Computed values

* SiH$_2$ adsorbate on RuSi(110) in the CsCl structure, terminated by both Ru and Si, carrying 15.4 preadsorbed F per nm², surface cell area 0.97 nm²: r2SCAN+rVV10//rev-vdW-DF2 (remark: the same calculation in rev-vdW-DF2 missed its lab check on clean surfaces; the surface itself rearranges; the layer rearranges into a lower form than its reference; the search may have missed a lower arrangement of the layer; may include a further rebuilding of the surface; the layer is metastable) formation energy with SiH$_4$(g) and H$_2$(g) as reference states 0.08 eV, change in adsorption energy relative to the clean surface (positive = weaker binding) 0.89 eV